1. isolated N adatom on Cu(100): r²SCAN+rVV10 in VASP (remark: this method missed its lab check on barriers) hopping diffusion barrier in the easiest direction 1.732 eV
2. single ruthenium adatom on ruthenium (0001) with chromium on a quarter of the top-layer lattice sites: PBEsol (remark: not checked against measurements; functionals disagree on its spin; the added element's arrangement is assumed) hopping diffusion barrier in the easiest direction 0.938 eV